1. HgZn₂F₆ [P3̄1m], start: r²SCAN: G₀W₀@r2SCAN minimum direct band gap E_g (G0W0 on r2SCAN) 5.66 eV, G₀W₀/r²SCAN gap difference E_g(direct) − E_g(fundamental) 0.23 eV
2. HgCd₂Br₆ [P3̄1m]: r2SCAN+rVV10 with independent particles and HSE06's gap, at long wavelengths zero-frequency birefringence at the independent-particle level 0.030, index of refraction n(λ → ∞) at the independent-particle level 2.07